Simulation summary

Calculations on Ga substituting for Nb (next to 3 S and 3 Se) in Nb2Sn2S7Se in P3m1 (1 in 6) with PET-MAD-S 1.6 (machine-learned potential) (remark: doubtful: it includes the strain energy of another functional's geometry) yield an energy of substitution of 2.06 eV.

Calculations on Mn at the Cu position in TaCuAl₆ in No. 123 (1-in-4 replacement) with DFT-HSE06 yield an energy of substitution of 0.30 eV.

With SevenNet-l3i5 (machine-learned potential), we obtain for W at the Al position (6-fold site) in delta-Pd₂Al₃ (1-in-18 replacement) an energy of substitution of 3.09 eV.

Calculations on Mo substituting for V in V6WSi in Pm-3 (1 in 24) with PET-MAD-S 1.6 (machine-learned potential) yield an energy of substitution of -0.16 eV.

Calculations on Ta at the Mo position (site 2 of 2) in MoN in No. 194 (1-in-16 replacement) with DFT-PBEsol yield an energy of substitution of -1.66 eV.

Calculations on Ir at the Ti position in NiAs-type TiSe (1-in-18 replacement) with r2SCAN+SOC (remark: doubtful: it includes the strain energy of another functional's geometry) yield an energy of substitution of 3.14 eV.

With r2SCAN+SOC, we obtain for Ca at the Sr position (14-fold site) in Sr₃Pd in No. 63 (1-in-18 replacement) (remark: doubtful: it includes the strain energy of another functional's geometry) an energy of substitution of -0.01 eV.

Calculations on C at the N position in La₆Sn₂NO in No. 225 (1-in-4 replacement) with r2SCAN+SOC yield an energy of substitution of 2.38 eV.

With DFT-HSE06, we obtain for C at the B position (3-fold site) in Nb₃B₄ in No. 12 (1-in-20 replacement) an energy of substitution of 2.48 eV.

Calculations on Ca at the La position in MgLaIr₂Ge₂ in No. 164 (1-in-6 replacement) with PET-OMat-S (machine-learned potential) yield an energy of substitution of 0.93 eV.

With DFT-r2SCAN, we obtain for Pd substituting for Co (8-fold site) in MnCo3Ga4 in P4/mmm (1 in 12) (remark: doubtful: it relaxed to a cell whose proportions differ from the given one's by over 8%) an energy of substitution of -0.60 eV.

With BLYP, we obtain for Cd substituting for Ca (site 3 of 3) in 5H-CaAlSi in P-6m2 (1 in 15) (remark: doubtful: it includes the strain energy of another functional's geometry) an energy of substitution of 2.04 eV.

Calculations on Sb substituting for Se (site 2 of 3) in Hg6SSe5 in C2 (1 in 15) with DFT (LDA) (remark: doubtful: it includes the strain energy of another functional's geometry) yield an energy of substitution of 1.06 eV.

With PET-OMAD-S (machine-learned potential), we obtain for Hf at the Nb position in NbVSb₄ in No. 8 (1-in-6 replacement) an energy of substitution of -0.31 eV.

Calculations on B at the C position in V₄AlC₂ in No. 63 (1-in-12 replacement) with DFT-PBEsol yield an energy of substitution of 0.63 eV.

With MS-B86bl, we obtain for In at the Al position (3-fold site) in Ba₃Al₅ in No. 194 (1-in-20 replacement) (remark: doubtful: it includes the strain energy of another functional's geometry) an energy of substitution of -0.42 eV.

Calculations on S at the O position in 2H-CuAlO₂ (1-in-16 replacement) with DFT-HSE06 (remark: doubtful: it includes the strain energy of another functional's geometry) yield an energy of substitution of 4.69 eV.

With DFT-r2SCAN, we obtain for Nb at the Ta position in Ta₃W₅ in No. 229 (1-in-12 replacement) an energy of substitution of 0.12 eV.

Calculations on Sn at the Fe position in FeCu₄S₄ in No. 121 (1-in-4 replacement) with DFT-PBEsol yield an energy of substitution of 1.87 eV.

Calculations on Au substituting for Cu in AgCuF6 in R-3 (1 in 4) with DFT-r2SCAN (remark: doubtful: two programs disagree under PBEsol) yield an energy of substitution of 1.63 eV.

With DFT-HSE06, we obtain for Se at the O position in zircon-type ScVO₄ in No. 141 (1-in-24 replacement) an energy of substitution of 4.87 eV.

With DFT-PBEsol, we obtain for Pb at the In position in Ti₃Ir₄In in No. 123 (1-in-4 replacement) an energy of substitution of 1.32 eV.

Calculations on Ta at the Sc position in ScTiNi in No. 62 (1-in-8 replacement) with vdW-DF-cx (remark: doubtful: it includes the strain energy of another functional's geometry) yield an energy of substitution of 0.76 eV.

With rSCAN, we obtain for Pb at the Hf position (8-fold site) in Hf₅Ge₃ in No. 193 (1-in-20 replacement) (remark: doubtful: it includes the strain energy of another functional's geometry) an energy of substitution of 3.38 eV.